Q: What does HISS give for the (110) surface plane of SnCu2SSe2 (Cmc21) (film 5.9 angstroms in thickness)?
A: The ionization potential is 6.0 eV.

Q: What does PBEsol give for In2IrO6 (Pnnm)?
A: The electronic DOS in a window of about ±0.4 eV centered on the Fermi energy is 0.558 states/eV per atom.

Task: estimate the r2SCAN result for AlNi2TaTiSi3 (Pmm2).
Answer: bulk modulus 171 GPa

Task: estimate the HSE06+SOC result for a Ni(Ga) center in wurtzite GaP (P63mc) (1 in every 18 substituted) (remark: doubtful).
Answer: total spin magnetic moment of the cell 2.996 μ_B and largest atomic spin magnetic moment 1.228 μ_B

Q: What does vdW-DF-cx give for RhCs4O4 (C2/m)?
A: The largest atomic spin magnetic moment is 1.488 μ_B.

Task: estimate the PBEsol result for the (110) surface plane of In5NiRh4 (P4/mmm) (film 8.8 angstroms in thickness).
Answer: electronic DOS in a window of about ±0.2 eV centered on the Fermi energy 0.556 states/eV per atom

Task: estimate the r2SCAN result for Al3Fe2Mn (P4/mmm) (remark: doubtful: it relaxed to a cell whose proportions differ from the given one's by over 8%; without LO-TO splitting).
Answer: highest optical phonon frequency at Γ 365 cm-1

Q: What does HSE06 give for Zn3Sr (Pmmn)?
A: The calculated band gap is 0.0 eV.

Q: What does PET-MAD-S 1.6 (machine-learned potential) give for Pd6Ca2Sb (C2/m)?
A: The bulk modulus is 103 GPa.

Task: estimate the SOGGA result for ULi2Te3 (C2/m).
Answer: largest atomic spin magnetic moment 2.119 μ_B

Task: estimate the mBEEF result for a sheet of CdI2 (P-3m1) (number of layers: 2).
Answer: ionization potential 6.9 eV

Q: What does vdW-DF2 give for HfZrSn2Se8 (P-3m1)?
A: The calculated largest eigenvalue gap in the neighborhood of the Fermi level is 0.378 eV and the calculated HOMO-LUMO energy gap ΔE_HL is 0.378 eV.

Q: What does PBEsol give for an Y(Tb) center in InCu4Tb (F-43m) (1 in every 4 substituted)?
A: The lattice parameter a is 7.132 Å, the mean dopant-site bond length (CN = 16) is 2.990 Å and the change in average atomic volume is -0.054 %.

Task: estimate the r2SCAN result for a V(Hg) (q = 0) center in ZnHgCd2Te4 (Pm) (32 atoms/cell) (remark: doubtful: the moment doesn't fit the electron count, so bands are partly filled on this k-mesh).
Answer: total spin magnetic moment of the cell 0.752 μ_B and largest atomic spin magnetic moment 0.108 μ_B

Task: estimate the PET-MAD-S 1.6 (machine-learned potential) result for K4Bi3SbS4Se4 (Cm).
Answer: Θ_D (elastic) 207.9 K

Q: What does r2SCAN give for a Ge(Al) center (site 2 of 5) in Al7Co (P2/m) (doped with 14.3% germanium)?
A: The lattice parameter a is 4.664 Å, the b lattice parameter is 2.826 Å, the unit-cell parameter c is 9.109 Å, the mean dopant-site bond length (CN = 12) is 2.841 Å and the change in average atomic volume is 0.881 %.